Simulation summary

LDA on r²SCAN+rVV10 geometries gives a freestanding (111)-oriented monoclinic HfO2 (P21/c) thin film with a thickness of 6 cation layers (2 Hf replaced by Y in the middle of the film, with 1 O vacancy, per 49 Å² cell, no adsorbates) (remark: not checked against measurements) a solution energy (taking up bixbyite Y2O3 and giving off monoclinic HfO2) of 0.712 eV per Y and a magnitude of the change on doping in the vacuum-level step of 0.23 eV.

PBEsol on r²SCAN+rVV10 geometries gives a (10-10) slab in vacuum with 6 cation layers cleaved from bulk wurtzite GaN (space group P6_3mc) (2×1, bare, 1 Y for Ga per cell (33 Å²), dopants in the cation layer just beneath the outermost one) (remark: not checked against measurements) a solution energy (taking up rock-salt YN and giving off wurtzite GaN) of 1.185 eV per Y and a change on doping in the vacuum-level step (face near the dopants minus far face) of -0.50 eV.

LDA on r²SCAN+rVV10 geometries gives a free-standing (110) film of 6 cation layers cut from rutile (P42/mnm) TiO2 (2×1 cell, bare, doped with 1 Y for Ti and 1 interstitial H per 38 Å² cell, dopants in the second cation layer) (remark: not checked against measurements) a solution energy (taking up bixbyite Y2O3 and H2O and giving off rutile TiO2) of 0.308 eV per Y and a change on doping in the vacuum-level step (face near the dopants minus far face) of 0.22 eV.

r²SCAN+rVV10 gives a free-standing (10-10) film of 6 cation layers cut from wurtzite (P63mc) AlN (3×2 cell, bare, doped with 1 Y for Al per 92 Å² cell, dopants in the middle layers) (remark: not checked against measurements) a solution energy (taking up rock-salt YN and giving off wurtzite AlN) of 2.171 eV per Y and a magnitude of the change on doping in the vacuum-level step of 0.08 eV.